DFT results

near-interface Al_Ga with added F in a-SiO2/a-InGaZnO4 (model 2), 6.4 Å into the amorphous InGaZnO4 from interface 1
functional: DFT-r2SCAN
remark: one site in one model; includes a wider rearrangement of the stack; not checked against measurements
binding energy (positive if bound) relative to interstitial F 7.0 Å into the amorphous InGaZnO4 (Fermi level at the VBM of amorphous InGaZnO4): 0.76 eV